Simulation summary

Ba3HfO9Sn2 (P4/mmm), with the lattice vectors of Ba3HfTi2O9 by PBE -> hole effective mass (harmonic mean over directions) 1.528 m0
Hg2WO4 (C2/c) by PBEsol -> hole effective mass (harmonic mean over directions) 0.564 m0
Ga4SeS3, sheet by r²SCAN (remark: doubtful) -> hole effective mass (harmonic mean over directions) 2.714 m0
Dion–Jacobson layered perovskite CsLaNb2O7, under uniaxial strain of +1% in the [100] direction by RPBE -> hole effective mass (harmonic mean over directions) 1.596 m0
CsI3Ni (P6_3/mmc) by LDA -> hole effective mass (harmonic mean over directions) 2.982 m0, largest local magnetic moment (spin contribution) 1.180 Bohr magnetons
AlIn3N4 (Pm), (100) in-plane biaxial strain of +1.5%, no out-of-plane cell relaxation by optB88-vdW -> hole effective mass (harmonic mean over directions) 0.160 m0
AlGe2O6Ta (Fm-3m) by PBE (remark: doubtful) -> hole effective mass (harmonic mean over directions) 1.417 m0
GeMg2N4Si (P2_1), +1% biaxial strain parallel to (010) by GLLB-SC (remark: doubtful) -> hole effective mass (harmonic mean over directions) 1.904 m0
InGa3O6 (R3), +3% biaxial strain in the (0001) plane, other dimensions held by LDA -> hole effective mass (harmonic mean over directions) 1.862 m0, ⟨σ∥⟩ (tension positive) 14.57 GPa
silver thiophosphate (Ag3PS4) (I-42m) by PBE (remark: doubtful) -> hole effective mass (harmonic mean over directions) 0.774 m0
GeN8Si5 (Pm), -3% biaxial strain parallel to (001) by LDA -> hole effective mass (harmonic mean over directions) 1.328 m0
BaCaO6Ti2 (Fm-3m), with the lattice vectors of BaSrTi2O6 by BLYP -> hole effective mass (harmonic mean over directions) 1.167 m0
MgZn3SSe3 (Pm) by LDA -> hole effective mass (harmonic mean over directions) 0.302 m0
GaIn3S2Te2 (P3m1), -0.75% biaxial strain parallel to (0001) by r2SCAN+D3(BJ) -> hole effective mass (harmonic mean over directions) 0.385 m0, energy difference ΔE with respect to the unstrained lattice 0.992 meV/atom, ⟨σ∥⟩ (tension positive) -0.686 GPa
GeO4Sn (P-42_1m) by PBE -> hole effective mass (harmonic mean over directions) 1.522 m0
KLiNb2O6 (R3) by PBE -> hole effective mass (harmonic mean over directions) 1.697 m0
wurtzite magnesium oxide (P6_3mc) by PBEsol -> hole effective mass (harmonic mean over directions) 0.969 m0, Voigt–Reuss–Hill shear modulus 41.07 GPa, Hill-averaged Young's modulus 110.0 GPa, second-order elastic constant C11 195.3 GPa, second-order elastic constant C12 104.2 GPa [observed: MgO (Fm-3m): shear modulus = 130.8 GPa; MgO (cubic, Fm-3m): Young's modulus = 300 GPa (polycrystal, 293 K)]
potassium hexabromotellurate (K2TeBr6) (Fm-3m), under 2 GPa by r²SCAN -> hole effective mass (harmonic mean over directions) 1.247 m0
molysite (ferric chloride) (R-3) by rVV10 (remark: doubtful) -> hole effective mass (harmonic mean over directions) 4.753 m0
zinc-blende ZnS by LDA -> hole effective mass (harmonic mean over directions) 0.347 m0 [observed: hole mass = 0.59 m_e (zincblende, 300 K)]
CaMnS2 (R3m) by LDA (remark: not the ground state; doubtful) -> hole effective mass (harmonic mean over directions) 0.714 m0
BiNa2NbO6 (R3) by PBE -> hole effective mass (harmonic mean over directions) 4.311 m0
Ga3InSe4 (P3m1) by revTPSS -> hole effective mass (harmonic mean over directions) 0.195 m0
Sn2GeSiO8 (I-4), +1.5% biaxial strain in the (100) plane by PBEsol (remark: doubtful) -> hole effective mass (harmonic mean over directions) 0.843 m0